As measured, GdN (Fm-3m) has a saturation moment per atom of 3.5 μB. the gadolinium nitride GdN in Fm3̄m was studied in LAK, where its net magnetic moment μ equals 3.5 μB per atom. Within r²SCAN, the vanadium tantalum selenide VTaSe₄ in P6̄m2 is found to have a net magnetic moment μ of 0.2 μB per atom.